r²SCAN on HSE06 geometries predicts that the V_{N}-Si_{B} complex in c-boron nitride (q = -1, S = 1/2, approximately C1 symmetry) has a net spin on all the B atoms of 0.60 electrons, a net spin on all the N atoms of 0.21 electrons and a net spin on all the Si atoms of 0.18 electrons.